First-principles data

Q: What does ωB97M-V/SMD//B3LYP-D4 give for the third transition state in the aqueous cleavage of the Si-O bond of Si(OSiH3)(OH)2-OSiH3 (a cluster model of SiO2) by water (helped by F⁻) (3 further explicit waters, etchant at 1 mol/L, associative path; at this point: H transfer)?
A: The Wiberg bond order (WBO) of the silicon–oxygen bond to the leaving group is 0.42, the IAO partial charge of the central Si is 1.87 e and the partial charge on the leaving oxygen from intrinsic atomic orbital analysis is -0.89 e.

Task: estimate the ωB97M-V/SMD//B3LYP-D4 result for the fourth transition state in the aqueous cleavage of the Si-O bond of Si(OH)3-OSiH3 (a cluster model of SiO2) by water (helped by HF) (3 further explicit waters, etchant at 1 mol/L, associative path; at this point: Si-O breaks).
Answer: Wiberg bond order (WBO) of the silicon–oxygen bond to the leaving group 0.24, IAO partial charge of the central Si 1.90 e and partial charge on the leaving oxygen from intrinsic atomic orbital analysis -0.87 e

Task: estimate the ωB97M-V/SMD//B3LYP-D4 result for the third intermediate in the aqueous cleavage of the Si-O bond of SiF3-OSi(OH)3 (a cluster model of SiO2) by water (helped by NH3) (3 further explicit waters, etchant at 1 mol/L, associative path; at this point: adduct).
Answer: Wiberg bond order (WBO) of the silicon–oxygen bond to the leaving group 0.57, IAO partial charge of the central Si 1.95 e and partial charge on the leaving oxygen from intrinsic atomic orbital analysis -1.04 e

Task: estimate the ωB97M-V/SMD//B3LYP-D4 result for the first transition state in the aqueous cleavage of the Si-O bond of SiH2(OSiH3)-OSiH3 (a cluster model of hydrogen silsesquioxane) by water (3 further explicit waters, in pure water, associative path; at this point: Si-O forms) (remark: the vibrations don't confirm a saddle).
Answer: Wiberg bond order (WBO) of the silicon–oxygen bond to the leaving group 0.70, IAO partial charge of the central Si 1.33 e, partial charge on the leaving oxygen from intrinsic atomic orbital analysis -1.01 e and WBI(Si–O, forming) 0.25